Simulation summary

r²SCAN run on tetragonal MgSc2CSn in #123 finished: lattice parameter a = 4.547 angstrom, unit-cell parameter c = 4.373 angstrom, ρ_calc = 4.500 g/cm^3, average nearest-neighbor distance ⟨dNN⟩ = 2.415 angstrom, average nearest-neighbor distance around Sc (CN = 2) = 2.273 angstrom
r²SCAN run on BeZn4S4Te in R3m, -3.6% uniaxial strain along [11-20] (remark: without LO-TO splitting) finished: maximum zone-center phonon frequency (no LO-TO splitting) = 596 1/cm
MACE-MPA-0+D3(BJ) (machine-learned potential) run on cubic Sr2ZnSeO6 in #225 finished: Hill-averaged shear modulus GH = 78.04 GPa, Hill-averaged Young's modulus = 196.9 GPa, C11 = 217.1 GPa, C12 = 97.75 GPa, C44 = 93.38 GPa, maximum zone-centre phonon frequency ω_max of the modelled cell = 674.9 1/cm
HSE06 run on YAgOS in R-3m, on the lattice of YAgOSe finished: theoretical minimum direct band gap = 1.834 eV
PBEsol+D3(BJ)+U+SOC run on trigonal Eu3Bi2 in #164 finished: DOS within ~0.2 eV of EF = 0.069 states/eV per atom, largest on-site spin moment = 6.730 Bohr magnetons, largest orbital moment magnitude on any atom = 0.021 Bohr magnetons
vdW-DF3-opt2 run on Nb3W in Pm-3n finished: DOS within ~0.4 eV of EF = 1.206 states/eV per atom
PET-OMat-S (machine-learned potential) run on CoRhAs2 in Pmn21 finished: B0 = 148 GPa
r²SCAN run on orthorhombic ZnGaSnBi2Sb in #44 finished: maximum zone-centre phonon frequency ω_max of the modelled cell = 196.5 1/cm, mixing energy relative to ZnGaSnSb3 and ZnGaSnBi3 in the Imm2 structure = -3.251 meV atom⁻¹
LDA run on tetragonal W2SiP in #99 finished: DOS within ~0.2 eV of EF = 0.278 states/eV per atom, average vF = 6.281 10⁵ m/s
r²SCAN run on trigonal KGeAs in #156 finished: lattice parameter a = 3.896 angstrom, unit-cell parameter c = 6.224 angstrom, ρ_calc = 3.788 g/cm^3, average nearest-neighbor distance ⟨dNN⟩ = 2.803 angstrom
PBEsol+D3(BJ) run on trigonal Zn2Al2Se5 in #164 (remark: without LO-TO splitting) finished: maximum zone-center phonon frequency (no LO-TO splitting) = 473 1/cm
N12 run on Heusler NbNi2Ga in #225 finished: DOS within ~0.2 eV of EF = 0.575 states/eV per atom, average vF = 3.250 10⁵ m/s
PBEsol run on tetragonal Ag2As in #129 finished: DOS within ~0.2 eV of EF = 0.401 states/eV per atom, direction-averaged Drude plasma frequency = 5.795 eV, intraband plasma frequency ωp (E ∥ ab) = 6.114 eV, Drude ħω_p (c-axis component) = 5.099 eV, direction-averaged ρλ = 11.74 10⁻¹⁶ Ω m², ab-plane ρ × λ = 10.88 10⁻¹⁶ Ω m²
rSCAN run on tetragonal WSn2 in #140 finished: volume per atom = 20.6 Å³ per atom
GLLB-SC run on trigonal HfZr2S3Se3 in #156 finished: theoretical minimum direct band gap = 2.186 eV
r²SCAN run on cubic Rb4AuCl3 in #221 finished: volume per atom = 37.6 Å³ per atom